DFT results

Q: What does r²SCAN+rVV10 on r²SCAN geometries give for (100) cleavage through a layer of substitutional Mn on Cu sites in Cu [Fm$\bar{3}$m, cubic] (Mn areal density 3.92 nm⁻², i.e. 1 per 4 in-plane primitive cells, uncharged cell, interlayer spacing 1.79 Å at the cut) (remark: the same calculation in r2SCAN missed its lab check)?
A: The change in relaxed cleavage energy per manganese atom (energy of segregation from the crystal to the cleaved surface, negative means embrittlement) is -0.17 eV and the relative shift of the relaxed separation work from the pure-crystal value is -2.6 %.